Calculated properties

- hydroxylated α-Al2O3(0001), with 15.3 bridging OH per nm², Al atom (in CH3Al; bonded to C, and to 3 O of the surface) of the adsorbed product of the step O-H* + O-AlMe2* → (O)2AlMe* + CH4 (earlier: AlMe3 monomer binds at O-H and loses Me as CH4), coverage 0.73 per nm²: r²SCAN on r²SCAN+rVV10 geometries (remark: the product may have lower forms) Bader atomic charge q(Al) in the electronic ground state 2.41 e, QTAIM charge of Al in the presence of the core hole, including the hole's charge 2.74 e, screening electrons gained by the adsorbate with the core hole (Bader count, which overstates charge transfer) 0.36